Calculated properties

When tetragonal Ir9CrV2 in P4/mmm is calculated with optB88-vdW (remark: doubtful: it includes the strain energy of another functional's geometry), the formation energy is -0.38 eV/atom.
We ran MACE-MPA-0 (machine-learned potential) on monoclinic SnNi5 in C2/m and found that its formation energy is -0.07 eV/atom.
We ran HSE06 hybrid DFT on Sc4GeSe3 in Cmmm and found that its formation energy is -1.63 eV/atom.
We ran HSE06 hybrid DFT on Au2TaSe in R-3m and found that its formation energy is 0.34 eV/atom.
We ran BEEF-vdW on cubic ordered Zn0.25Hg0.75Te in P-43m and found that its formation energy is -0.14 eV/atom.
We ran mBEEF on monoclinic ordered CdAl1.5Ga0.5Se4 in C2 (remark: doubtful: it includes the strain energy of another functional's geometry) and found that its formation energy is -0.86 eV/atom.
When cubic BiBa2PO6 in Fm-3m is calculated with r2SCAN meta-GGA, the formation energy is -2.35 eV/atom.
We ran OFR2 on trigonal NbZrSe2Te2 in P-3m1 (remark: doubtful: it includes the strain energy of another functional's geometry) and found that its formation energy is -0.87 eV/atom.
When Mg4SnSe2Te3 in R3m is calculated with r2SCAN meta-GGA, the formation energy is -0.97 eV/atom.
We ran MACE-MPA-0 (machine-learned potential) on TaFe2B in Cmcm and found that its formation energy is -0.45 eV/atom.
When Mg2AgGaTe3Se in Cm (Cm order with 50% unlike pairs) is calculated with r2SCAN meta-GGA, the formation energy is -0.74 eV/atom.
We ran DFT (PBEsol) on orthorhombic B3AlN3As in Pmm2 and found that its formation energy is -0.71 eV/atom.